DFT results

According to rev-vdW-DF2, the reaction Ru(C2H5)Cp(CO)2* + O* → Ru(C2H4)Cp(CO)2* + OH* on Ru(0001) (remark: this method puts whole depositions too far uphill) has a ΔE of reaction with adsorbates at infinite separation of -0.80 eV.
According to RPBE//rev-vdW-DF2, the reaction SiO* → O* + Si* on Si-terminated MnP-type RhSi(011) (axes b < a < c) (remark: not checked against measurements) has a ΔE of reaction with adsorbates at infinite separation of 1.13 eV.
At the HSE06-D3(BJ)//r2SCAN+rVV10 level, the reaction O-H* + Ru(EtCp)2 → O-Ru(EtCp)* + EtCpH (Ru(EtCp)2 = bis(ethylcyclopentadienyl)ruthenium) at a full inhibitor layer of (dimethylamino)trimethylsilane (bound by SiMe3(NMe2) + H* → SiC3H9* + C2H7N; 2.0 per nm²) on β-Si₃N₄(0001) with 6.0 OH/nm² and 6.0 NH/nm² (cell footprint 1.50 nm²) (remark: not checked against measurements; the slab has a lower form) shows a final-state energy with products adsorbed, relative to reactants at infinite separation of 2.69 eV and an energy of the separated products relative to the separated reactants of 2.72 eV.
At the RPBE//rev-vdW-DF2 level, the reaction Al(CH3)3Br* + MoO2Br* → Al(CH3)2Br* + MoO2(CH3)Br* on Mo(111) (remark: this method puts whole depositions too far uphill) shows a ΔE of reaction with adsorbates at infinite separation of -1.03 eV.
At the optB88-vdW//rev-vdW-DF2 level, *CH₃C(C)CH₃ → *CH₃C(C)CH₂ + *H over Ir(111) (remark: not checked against measurements) shows a ΔE of reaction with adsorbates at infinite separation of 0.05 eV.
According to r2SCAN+rVV10//rev-vdW-DF2, the Cu(111) surface step *Cu(acac)2 + *H → *Cu(acac) + *Hacac (Hacac: acetylacetone (enol), acac: acetylacetonate) (remark: this method puts whole depositions too far uphill) has a ΔE of reaction with adsorbates at infinite separation of 0.23 eV.
At the ωB97M-V//r2SCAN+rVV10 level, the reaction O-H* + Ru(dmpd)2 → O-Ru(dmpd)* + Hdmpd (Ru(dmpd)2 = bis(2,4-dimethylpentadienyl)ruthenium) at a full inhibitor layer of acetic acid (bound by AcOH + OH* → C2H3O2* + H2O; 3.4 per nm²), less one molecule per cell, on amorphous SiO2 with 4.1 OH per nm² (1.45 nm² cell) (remark: not checked against measurements; a spectator ligand has slipped on or left its metal; one patch of a glass that a learned potential made; the slab has a lower form) shows a final-state energy with products adsorbed, relative to reactants at infinite separation of 0.51 eV.
According to optB88-vdW//rev-vdW-DF2, the reaction Ru(tmm)(CO)3* → Ru(CO)3* + tmm* on Ru/Si-terminated CsCl-type RuSi(110) (tmm: trimethylenemethane) (remark: this method puts whole depositions too far uphill) has a ΔE of reaction with adsorbates at infinite separation of -1.93 eV.
According to RPBE//rev-vdW-DF2, *N(CH₃)₂ → *CH₃NCH₂ + *H over Rh(111) (remark: not checked against measurements) has a ΔE of reaction with adsorbates at infinite separation of -0.22 eV.
At the PBE0-D3(BJ) on r2SCAN+rVV10 geometries level, the reaction Si-N + CH3OH → Si-OCH3 + H-N of one molecule with one Si-N bond in Si₄₄N₆₂H₂₆ model of a-SiN:H with 20% hydrogen content (at one 1.79 Å bond picked for a low transition state, with the attacked Si bonded to 1 H and 3 N, and the leaving N to 1 H and 2 Si at angles of 119° and 126° to the bond) (remark: the same calculation in r2SCAN+rVV10 missed its lab check on reaction energies; the glass is a bond-switching model; includes a lasting rearrangement of the glass) shows an overall reaction energy from the free gas molecule and guest-free glass to the product (negative if downhill) of -0.99 eV.
At the r2SCAN+rVV10//rev-vdW-DF2 level, CHCC(a) → CH(a) + C2(a), RhAl(110), Al/Rh termination (remark: not checked against measurements) shows a ΔE of reaction with adsorbates at infinite separation of 0.10 eV.
At the rev-vdW-DF2 level, the reaction Ni(CH2CHCH2)(Cp)* → Ni(CH2CHCH2)* + (Cp)* on Ni/Si-terminated NiSi(111) precovered with 13.0 Si per nm² (1.16 nm² cell) (remark: this method puts whole depositions too far uphill) shows a ΔE of reaction with adsorbates at infinite separation of -2.14 eV.
At the optB88-vdW//rev-vdW-DF2 level, *Mo(CO)₄ → *Mo(CO)₃ + *CO on β-Mo₂N(001) (Mo/N-terminated) (remark: this method puts whole depositions too far uphill; a bond is so stretched that an adsorbate may be little more than its pieces; a ligand is bound by another atom than usual) shows a ΔE of reaction with adsorbates at infinite separation of -0.12 eV.
According to optB88-vdW//r2SCAN+rVV10, the reaction HfCl4 → HfCl3* + Cl* at a full inhibitor layer of butanethiol (bound by BuSH → C4H9* + S* + ½ H2; 2.7 per nm²) on clean W(110) (cell footprint 1.48 nm²) (remark: not checked against measurements; the inhibitors move aside, over an unknown barrier) has a final-state energy with products adsorbed, relative to reactants at infinite separation of -0.87 eV.
At the r2SCAN+rVV10//rev-vdW-DF2 level, the reaction Al(CH3)Cl2* → Al(CH3)Cl* + Cl* on Al-terminated Al3Ti(110) (remark: this method puts whole depositions too far uphill) shows a ΔE of reaction with adsorbates at infinite separation of 0.23 eV.
According to optB88-vdW//rev-vdW-DF2, the elementary step *CH₃C(O)CHC(CH₂)O → *CH₃CCHC(CH₂)O + *O over Sc/Si-terminated ScSi(010) (lattice parameters ordered c < a < b) (remark: not checked against measurements; the program warned about an electronic state) has a ΔE of reaction with adsorbates at infinite separation of -0.05 eV.
At the optB88-vdW//rev-vdW-DF2 level, the reaction CH2C* → CHC* + H* on Si-terminated hexagonal MoSi2(10-11) (remark: not checked against measurements) shows a ΔE of reaction with adsorbates at infinite separation of -0.04 eV.
According to r2SCAN+rVV10//rev-vdW-DF2, the reaction SiCl3OH* → SiCl2OH* + Cl* on Si-terminated Mo3Si(110) (remark: not checked against measurements) has a ΔE of reaction with adsorbates at infinite separation of -0.72 eV.
According to rev-vdW-DF2 on r2SCAN+rVV10 geometries, the reaction Mg-O + HF → Mg-F + H-O of one molecule with one Mg-O bond in amorphous MgSiO3 (at one 2.03 Å bond picked as typical, with the attacked Mg bonded to 5 O, and the leaving O to 1 Si and 2 Mg at angles of 121° and 124° to the bond) (remark: the same calculation in r2SCAN+rVV10 missed its lab check on reaction energies; a learned potential made the glass; other bonds change too; the search is unsure in glasses with a metal; the molecule falls apart with no barrier; the attacked bond doesn't fully break) has an overall reaction energy from the free gas molecule and guest-free glass to the product (negative if downhill) of -0.26 eV.
According to r2SCAN+rVV10//rev-vdW-DF2, loss of one H atom from adsorbed CH₂C to the surface, forming CHC* and H*, on Al-terminated RuAl(100) (remark: not checked against measurements) has a ΔE of reaction with adsorbates at infinite separation of 0.38 eV.
According to RPBE//rev-vdW-DF2, *CH₂C(O)O → *CH₂CO + *O over Pt(111) (remark: not checked against measurements) has a ΔE of reaction with adsorbates at infinite separation of -0.04 eV.
According to optB88-vdW//rev-vdW-DF2, Ni(TMEDA)Cl₂* conversion to Ni(TMEDA)Cl* by reaction with AlI₂* (by-product AlClI₂*) on the Al/Ni-terminated NiAl(110) slab (tmeda: tetramethylethylenediamine) (remark: this method puts whole depositions too far uphill; a pose with a barely broken bond is lower) has a ΔE of reaction with adsorbates at infinite separation of -1.20 eV.
At the rev-vdW-DF2 on r2SCAN+rVV10 geometries level, the reaction Hf-O + HBr → Hf-Br + H-O of one molecule with one Hf-O bond in amorphous HfO2 (at one 2.12 Å bond picked as typical, with the attacked Hf bonded to 6 O, and the leaving O to 4 Hf at angles of 89°, 102° and 137° to the bond) (remark: the same calculation in r2SCAN+rVV10 missed its lab check on reaction energies; a learned potential made the glass; other bonds change too; the search is unsure in glasses with a metal; the molecule falls apart with no barrier) shows an overall reaction energy from the free gas molecule and guest-free glass to the product (negative if downhill) of 2.73 eV.
At the RPBE//rev-vdW-DF2 level, CHCCH* → CHC* + CH* on Si-terminated CoSi₂(111) (remark: not checked against measurements) shows a ΔE of reaction with adsorbates at infinite separation of 1.02 eV.
According to rev-vdW-DF2//r2SCAN+rVV10, the etch step (*Si)2(*SiH)SiF + F2(g) → (*Si)(*SiH)SiF2 + *SiF (F2 breaking the Si-Si back bond) on Si(100)-(2×1), with one H on each dimer atom (1.18 nm² cell) (remark: not checked against measurements) has a reaction energy from the separated reactants to the product of -6.88 eV.
According to r2SCAN+rVV10, the reaction O-H* + MoF6 → O-MoF5* + HF on TiN(111) surface with a full O monolayer at bulk-continuation N sites, one in three O present as O-H (cell footprint 0.93 nm²) (remark: not checked against measurements) has a final-state energy with products adsorbed, relative to reactants at infinite separation of -1.33 eV, an energy of the separated products relative to the separated reactants of -1.18 eV and a by-product desorption energy of 0.15 eV.